First-principles data

HSE06 gives trivalent Si center back-bonded to two Si atoms and one O atom near the Si(001)/SiO₂ interface (1.2 Å into the Si from interface 1, total charge 0, reaction: Si• + H2 → Si-H + H) (remark: one path at one site in one model; the released atom ends up bonded, not free; this method missed its lab check) a relative energy of the initial state (zero: separated neutral dangling bond and H₂ gas molecule) of 0.13 eV, an apparent reaction barrier measured from the isolated neutral dangling bond and gaseous H₂ of 1.00 eV, a formation energy of the final state from the neutral dangling bond and gas-phase H₂ of -0.27 eV and a ΔE of reaction, isolated reactants to isolated products of 0.90 eV.
HSE06 predicts that a C dangling bond (backed by three Si) near the interface of SiO2 on the polar faces of 4H-SiC (model 3) (0.7 Å into the 4H-SiC from interface 2, the C face, (000-1), of 4H-SiC against SiO2, total charge 0, reaction: C• + H2 → C-H + H) (remark: one path at one site in one model; this method missed its lab check) has a relative energy of the initial state (zero: separated neutral dangling bond and H₂ gas molecule) of 0.14 eV, an apparent reaction barrier measured from the isolated neutral dangling bond and gaseous H₂ of 0.42 eV, a formation energy of the final state from the neutral dangling bond and gas-phase H₂ of 0.18 eV and a ΔE of reaction, isolated reactants to isolated products of 0.04 eV.
HSE06 gives a three-Ga-backed N dangling-bond trap near Si₃N₄ on polar-face GaN (0.9 Å into the GaN from interface 2, the N face, (000-1), of GaN against Si3N4, total charge 0, reaction: N• + H2 → N-H + H) (remark: one path at one site in one model; the released atom ends up bonded, not free; an end point may not be fully relaxed; not checked against measurements) a relative energy of the initial state (zero: separated neutral dangling bond and H₂ gas molecule) of 0.18 eV and a ΔE of reaction, isolated reactants to isolated products of -0.37 eV.
HSE06 gives a Ga dangling bond back-bonded to three N atoms near the interface of Si₃N₄ on the polar faces of Al₀.₂₅Ga₀.₇₅N (0.6 Å into the Al0.25Ga0.75N from interface 1, the metal face, (0001), of Al0.25Ga0.75N against Si3N4, total charge 0, reaction: Ga• + H2 → Ga-H + H) (remark: one path at one site in one model; the released atom ends up bonded, not free; an end point may not be fully relaxed; the path dips below its start; not checked against measurements) a relative energy of the initial state (zero: separated neutral dangling bond and H₂ gas molecule) of 0.78 eV.
LC-ωPBE gives a Si dangling bond (backed by two Si and one O) near the interface of La-doped HfO2/SiO2 on Si(001) (0.5 Å into the Si from interface 1, the upper (001) face of Si against SiO2, total charge 0, reaction: Si• + H2 → Si-H + H) (remark: one path at one site in one model; the released atom ends up bonded, not free; may include a change elsewhere in the stack; the same calculation in HSE06 missed its lab check) a relative energy of the initial state (zero: separated neutral dangling bond and H₂ gas molecule) of 0.02 eV, an apparent reaction barrier measured from the isolated neutral dangling bond and gaseous H₂ of 0.92 eV and a ΔE of reaction, isolated reactants to isolated products of 0.78 eV.
HSE06 gives a Ge dangling bond (backed by three Ge) near the interface of GeO2 on Ge(001) (1.5 Å into the Ge from interface 2, total charge 0, reaction: Ge• + H2 → Ge-H + H) (remark: one path at one site in one model; the released atom ends up bonded, not free; not checked against measurements) a relative energy of the initial state (zero: separated neutral dangling bond and H₂ gas molecule) of 0.37 eV and a ΔE of reaction, isolated reactants to isolated products of 1.72 eV.
LC-ωPBE gives a Ge dangling bond back-bonded to three Si atoms near the SiO₂/relaxed Si₀.₇₅Ge₀.₂₅(001) interface (0.5 Å into the Si0.75Ge0.25 from interface 2, total charge 0, reaction: Ge• + H2 → Ge-H + H) (remark: one path at one site in one model; the released atom ends up bonded, not free; the reactants have a lower arrangement; the same calculation in HSE06 missed its lab check) a relative energy of the initial state (zero: separated neutral dangling bond and H₂ gas molecule) of 0.84 eV.